Calculated properties

clean TiN(100), reaction Zr(NMe2)4 → C8H23N4Zr* + H* (by C-H scission, on the surface's metal atoms; Zr(NMe2)4 = tetrakis(dimethylamido)zirconium) at a full inhibitor layer of butanethiol (bound by BuSH → C4H9S* + ½ H2; 5.6 per nm²), slab cell with a surface area of 1.78 nm² by optB88-vdW//r2SCAN+rVV10 (remark: not checked against measurements; from a constrained structure, not a true saddle; the inhibitors move aside, over an unknown barrier; the reference layer relaxed to a lower form) -> transition-state energy (relative to the separated reactants) 4.31 eV, activation barrier (from the adsorbed state) 5.06 eV, shift of the transition-state energy by the inhibitor (inhibited less uninhibited surface, each at its best site) 6.30 eV
bare W(110), (cyclopentadienyl)tris(dimethylamido)hafnium adsorbed on a full inhibitor layer of trimethoxy(propyl)silane (bound by Si(nPr)(OMe)3 → SiC5H13O2* + CH2O* + ½ H2; 2.0 per nm²), less one molecule per cell,, 1.48 nm² cell by rev-vdW-DF2//r2SCAN+rVV10 (remark: not checked against measurements; the reference layer relaxed to a lower form) -> molecular adsorption energy (negative if bound) -1.55 eV
F-terminated bixbyite In$_{2}$O$_{3}$(111) (3.4 F nm⁻²), reaction In(OCH3)* + 2 F* → In vacancy + InF2(OCH3)(g) at a top In atom (originally bonded to 3 O and 3 F), A = 1.78 nm² per surface cell by ωB97M-V//r2SCAN+rVV10 (remark: not checked against measurements) -> desorption energy of the etch product 6.96 eV
decomposition of adsorbed Mo(CO)6 to adsorbed Mo(CO)5 and CO over the molybdenum (110) surface with 4.6 preadsorbed CO per square nanometer, 1.75 nm² cell by rev-vdW-DF2 (remark: the barrier may be too high, as the path starts above the reactants' lowest state) -> Mo-C distance in the transition state (breaking bond) 2.80 Å, magnitude of the transition state's imaginary frequency (rigid slab) 80 cm-1, net Bader charge on the adsorbate in the transition state -2.68 e, zero-point correction to the forward barrier 0.00 eV
reduced-density amorphous InGaZnO$_{4}$ (ρ = 4.75 g cm⁻³), In atom (bonded to 5 O and 1 H; to 5 O without the defect; 2.21 Å from the defect) at interstitial H (charge -1; as H on metal; nearest metals Ga at 1.6 Å, In at 2.2 Å, Zn at 3.5 Å, Zn at 3.8 Å and In at 4.0 Å) by LAK on r2SCAN geometries (remark: such values missed their lab check, which had only other elements; a learned potential made the glass; usually not the lowest form at this charge) -> quadrupole coupling C_Q of ¹¹⁵In 214 MHz
H abstraction from adsorbed cyclo[C(CH$_{2}$CH$_{3}$)(SiH)CHCHCHCH] giving adsorbed cyclo[C(CH$_{2}$CH$_{3}$)(Si)CHCHCHCH] and adsorbed H on Ni-terminated δ-Ni$_{2}$Si(100) (b < a < c setting) by rev-vdW-DF2 -> Si-H distance in the transition state (breaking bond) 2.19 Å, magnitude of the transition state's imaginary frequency (rigid slab) 327 cm-1, net Bader charge on the adsorbate in the transition state 0.02 e, zero-point correction to the forward barrier -0.04 eV
amorphous Al$_{2}$O$_{3}$ with 7.2 OH/nm², reaction [C6H5N]H* + Mo(NMe2)4 → [C6H5N]Mo(NMe2)3* + HNMe2 (Mo(NMe2)4 = tetrakis(dimethylamido)molybdenum) at a full inhibitor layer of aniline (bound by aniline + OH* → C6H6N* + H2O; 4.5 per nm²), less one molecule per cell,, slab cell with a surface area of 1.11 nm² by optB88-vdW//r2SCAN+rVV10 (remark: not checked against measurements; one patch of a glass that a learned potential made; the separated products may be too high; the slab has a lower form) -> reaction energy (from the separated reactants to the separated products) 0.97 eV
the gas-phase dissociative electron attachment e⁻ + TiMeF3 → TiMeF2 + F⁻ by ωB97M-V//ωB97X-D3(BJ) (remark: not checked against measurements) -> thermochemical threshold energy at 0 K 2.56 eV
Sn-doped polar orthorhombic (Pca2_1) ZrO$_{2}$ with Sn on 6.25% of the cation sites and uncompensated vacancies on 3.12% of the O sites, stress-free, Zr$_{30}$Sn$_{2}$O$_{62}$ SQS supercell, one configuration by r2SCAN+rVV10 -> effective coordination number of Sn 4.9, mean bond length of Sn 2.269 Å, effective coordination number of Zr 6.5, mean bond length of Zr 2.139 Å, effective coordination number of O 3.3, mean bond length of O 2.142 Å
amorphous SiO$_{2}$ surface with 4.1 F atoms per nm², HfCl4 adsorbed, slab cell with a surface area of 1.45 nm² by r2SCAN+rVV10 (remark: one patch of a glass that a learned potential made; the slab has a lower form) -> shortest distance from the molecule's Hf to the surface's F 2.68 Å, net Bader charge of the adsorbed molecule 0.04 e
first transition state (TS1) in the aqueous reaction of F⁻ with Ge(OH)$_{3}$-OGe(OH)$_{3}$ (GeO$_{2}$ model cluster, Ge-O scission), 3 further explicit waters, etchant at 1 mol/L, associative path; at this point: Ge-F forms by B3LYP-D4/C-PCM -> Ge-O distance (bond to the leaving group) 1.784 Å, magnitude of the imaginary frequency 124 cm-1, Ge-F distance (forming bond) 2.431 Å, angle between the forming bond and the bond to the leaving group 84 degrees
bond scission of adsorbed SiH$_{3}$F that gives SiH$_{3}$* and F* on iridium (211) by optB88-vdW//rev-vdW-DF2 (remark: the same calculation in rev-vdW-DF2 missed its lab check; the path may rise further; it probably has a faster way to split; only an estimate, as no saddle converged; a reactant or product has no intact minimum; further bonds break past the saddle) -> activation barrier from the adsorbed reactant 0.19 eV, energy of the transition state relative to the gas-phase reactant -0.20 eV